DFT results

With HSE06, we obtain for orthorhombic MnRb<sub>2</sub>Br<sub>4</sub> (#69) (+2% uniaxial strain along [001], other dimensions held) a maximum local spin moment of 4.518 μ_B. Calculations on rhombohedral Cr<sub>2</sub>MnSiSe<sub>6</sub> (#146) (+2% biaxial strain in the (0001) plane, other dimensions held) with MS-PBEl yield a maximum local spin moment of 4.387 μ_B. Calculations on trigonal VCrRbCl<sub>6</sub> (#163) (+1.5% biaxial strain in the (0001) plane) with PBEsol yield a maximum local spin moment of 2.943 μ_B, an E(ε) − E(0) of 2.037 meV/atom and an average in-plane stress (tensile positive) of 0.809 GPa. With HSE06, we obtain for cubic NbCrBa<sub>2</sub>O<sub>6</sub> (#225) (-1.6% uniaxial strain along [111]) (remark: not the ground state) a maximum local spin moment of 2.797 μ_B. Calculations on rhombohedral VSrF<sub>6</sub> (#166) (spins ferromagnetic) with PBEsol yield a maximum local spin moment of 0.940 μ_B. With DD-RSH-CAM, we obtain for tetragonal MnNa<sub>3</sub>O<sub>4</sub> (#121) a maximum local spin moment of 2.617 μ_B. With HSEsol, we obtain for La4Ni3PtO10 (P-1) (-3% biaxial strain in the (001) plane) a maximum local spin moment of 1.709 μ_B. With HSE06, we obtain for rhombohedral SnMnAgTlBr<sub>6</sub> (#146) a maximum local spin moment of 4.559 μ_B and a median optical transition energy of 7.243 eV. Calculations on tetragonal Mo<sub>2</sub>CaO<sub>4</sub> (#141) with PBEsol yield a maximum local spin moment of 1.462 μ_B. With HSE06, we obtain for rhombohedral Zn<sub>3</sub>Cr<sub>3</sub>O<sub>8</sub> (#166) a maximum local spin moment of 2.693 μ_B. With PBEsol, we obtain for trigonal VZnInF<sub>6</sub> (#149) (spins ferromagnetic) a maximum local spin moment of 1.516 μ_B. With TASK, we obtain for triclinic C<sub>10</sub>H<sub>14</sub>FeN<sub>4</sub>O<sub>12</sub> (#2) (at 4 GPa) a maximum local spin moment of 3.894 μ_B. Calculations on trigonal MoPbF<sub>6</sub> (#149) (+1.5% uniaxial strain along [0001]) with r2SCAN yield a maximum local spin moment of 1.715 μ_B, an E(ε) − E(0) of 0.444 meV/atom and a uniaxial stress (+ tensile, − compressive) of 0.439 GPa. Calculations on trigonal IrRuMoO<sub>6</sub> (#156) (-3.6% biaxial strain in the (0001) plane) with HSE06 (remark: doubtful: the cells may be in different spin or electronic states, so their differences needn't come from the stated change) yield a maximum local spin moment of 1.680 μ_B. With r2SCAN, we obtain for rhombohedral Mn<sub>2</sub>Ag<sub>2</sub>NiO<sub>6</sub> (#148) (remark: not the ground state) a maximum local spin moment of 2.897 μ_B. Calculations on tetragonal NiBa<sub>2</sub>N<sub>2</sub> (#139) with r2SCAN yield a maximum local spin moment of 1.028 μ_B. Calculations on trigonal Mn<sub>3</sub>Mg<sub>3</sub>Se<sub>2</sub>Te<sub>4</sub> (#156) with PBEsol+U yield a maximum local spin moment of 4.380 μ_B. Calculations on HfCrRuAl (F-43m) (spins parallel) with SCAN+rVV10 yield a maximum local spin moment of 3.133 μ_B. Calculations on monoclinic CoRhMn<sub>2</sub>As<sub>2</sub> (#6) with PBE yield a maximum local spin moment of 3.420 μ_B. Calculations on tetragonal Ir<sub>2</sub>MnTa (#123) (spins up-up-down) with LDA yield a maximum local spin moment of 1.774 μ_B. Calculations on monoclinic C<sub>4</sub>H<sub>12</sub>Br<sub>4</sub>CuN<sub>2</sub> (#15) (at 6 GPa) with rVV10 yield a maximum local spin moment of 0.418 μ_B. Calculations on KLiVF6 (P312) with OFR2 yield a maximum local spin moment of 0.938 μ_B. With r2SCAN50, we obtain for rhombohedral Sn<sub>2</sub>NiMgO<sub>6</sub> (#146) (spins ferromagnetic) a maximum local spin moment of 1.843 μ_B. With PBEsol, we obtain for monoclinic CrNiF<sub>5</sub> (#15) a maximum local spin moment of 2.790 μ_B. Calculations on Ba2UCuO6 (I4/m) with r2SCAN yield a maximum local spin moment of 0.646 μ_B. With r2SCAN, we obtain for hexagonal PuCl<sub>3</sub> (#194) a maximum local spin moment of 4.802 μ_B. With PBEsol+D3(BJ), we obtain for C8H20AsLiO4 (C2/c) (at 9 GPa) a maximum local spin moment of 0.721 μ_B. Calculations on monoclinic CoAuNa<sub>2</sub>O<sub>4</sub> (#6) with r2SCANh yield a maximum local spin moment of 1.762 μ_B. Calculations on trigonal GaCrF<sub>6</sub> (#143) with r2SCAN yield a maximum local spin moment of 2.855 μ_B and an energy relative to the R-3 ordering of -0.350 meV/atom. With HSE06, we obtain for Cu2CoGaSe4 (Fmm2) (spins parallel) a maximum local spin moment of 2.354 μ_B. Calculations on rhombohedral Pb<sub>2</sub>RuLiO<sub>6</sub> (#146) with PBEsol (remark: doubtful: two programs disagree under PBEsol) yield a maximum local spin moment of 0.363 μ_B. With HSE06, we obtain for trigonal V<sub>2</sub>MoBaO<sub>8</sub> (#164) a maximum local spin moment of 1.510 μ_B.